First-principles data

1. W3MoSi8 (No. 10), biaxially strained by -2.4% in the (010) plane: MACE-MPA-0 (machine-learned potential) energy relative to the unstrained cell 36.01 meV/atom, mean in-plane stress, positive in tension -18.53 GPa
2. cubic BaTiO3 (Pm-3m), +1.5% uniaxial strain along [110]: rigid-ion Morse (force field) energy relative to the unstrained cell 2.007 meV/atom, uniaxial stress, positive in tension 3.309 GPa
3. NbW2MoSe8 (No. 187), biaxially strained by -3% in the (0001) plane: PBE+D3(BJ) energy relative to the unstrained cell 26.59 meV/atom, mean in-plane stress, positive in tension -7.235 GPa
4. Mn2GaAlGe2 (No. 99), biaxially strained by -2.4% in the (110) plane, cell otherwise fixed: MACE-MPA-0 (machine-learned potential) energy relative to the unstrained cell 16.13 meV/atom, mean in-plane stress, positive in tension -7.997 GPa